Measurements on unstrained Mn3Ge (D0_22, I4/mmm) find a saturation moment per atom of 0.23 μB (298 K, composition Mn3.4Ge). TM predicts that Mn3Ge (Pm-3m) (+3% uniaxial strain along [001]) has a total magnetic moment per atom of 1.34 μB/atom.
r²SCAN gives La4Ni3PtO10 (P-1) a total magnetic moment per atom of 0.22 μB/atom.
MS0 predicts that USb (uranium monoantimonide) (P63/mmc, hexagonal) (starting prototype: NiAs) has a total magnetic moment per atom of 1.41 μB/atom.
In experiments on unstrained Fe0.25Ni0.75 (Pm-3m), the saturation moment per atom is 1.22 μB (single crystal, 300 K, atomically ordered, volume magnetization). rMS-RPBEl gives L12 FeNi3 (Pm-3m, cubic) (biaxially strained by +1.5% in the (111) plane) a total magnetic moment per atom of 1.30 μB/atom.